* hexagonal LaHg2 in P6/mmm, biaxially strained by -2% in the (0001) plane: PET-OMat-S (machine-learned potential) min. optical phonon freq. at Γ (imag. as negative) 33.02 cm-1
* tetragonal CdAs2 in I4122: DFT (r2SCAN) min. optical phonon freq. at Γ (imag. as negative) 53.18 cm-1
* orthorhombic Ba3LaPb2 in Immm: DFT (PBE) min. optical phonon freq. at Γ (imag. as negative) 30.79 cm-1
* triclinic ordered GaP0.5As0.25Sb0.25 in P1, cell parameters taken from In4P2AsSb: GFN1-xTB (tight binding) min. optical phonon freq. at Γ (imag. as negative) 51.79 cm-1
* hexagonal ordered V5Sn1.5Si1.5 in P-62m: SevenNet-0 (machine-learned potential) min. optical phonon freq. at Γ (imag. as negative) 56.22 cm-1
* TiMo in Cmmm, -1.6% uniaxial strain along [010]: EAM (force field) (remark: doubtful: it relaxed to a cell whose proportions differ from the given one's by over 8%) min. optical phonon freq. at Γ (imag. as negative) 124.0 cm-1
* C11b NbSi2: SevenNet-0 (machine-learned potential) min. optical phonon freq. at Γ (imag. as negative) 177.9 cm-1
* tetragonal MgSrO4 in I422: MACE-MPA-0 (machine-learned potential) min. optical phonon freq. at Γ (imag. as negative) -96.99 cm-1
* GaB3P4 in P-43m: SCAN min. optical phonon freq. at Γ (imag. as negative) 214.8 cm-1
* tetragonal Ba3HfPb2O9 in P4/mmm: SevenNet-l3i5 (machine-learned potential) min. optical phonon freq. at Γ (imag. as negative) 48.28 cm-1
* monoclinic Ta2W3CrC6 in Cm: PET-OMat-S (machine-learned potential) min. optical phonon freq. at Γ (imag. as negative) 128.6 cm-1
* trigonal In5AlP2Sb4 in P3m1: PET-OMAD-S (machine-learned potential) min. optical phonon freq. at Γ (imag. as negative) 23.52 cm-1
* orthorhombic ordered CsCl0.75Br0.25 in Pmmm: MACE-MPA-0 (machine-learned potential) min. optical phonon freq. at Γ (imag. as negative) 20.76 cm-1
* cubic Cu2O in Pn-3m, biaxially strained by +2.4% in the (001) plane: RPBE min. optical phonon freq. at Γ (imag. as negative) 67.72 cm-1
* ScIn3B3 in R3m: PET-OMat-S (machine-learned potential) min. optical phonon freq. at Γ (imag. as negative) 76.30 cm-1
* rhombohedral RhAl3 in R-3m: DFT (PBEsol) min. optical phonon freq. at Γ (imag. as negative) 111.8 cm-1